Calculated properties

α-cristobalite SiO2(101) with 4.9 single silanols per nm², band of the symmetric Ru-C stretch of CH bonded to two C and Ru (one mode per cell) at the reacting site before the step O-Ru(C5H5)* + HCOOH → O-Ru(O2CH)* + CpH (earlier: RuCp2 binds at O-H and loses Cp as CpH), 1.6 nm² cell by PBEsol (remark: not checked against measurements; less sure, as it couples to atoms that were held; rough, from few k-points) → infrared band strength per cell, summed over the two in-plane axes 8.0 km/mol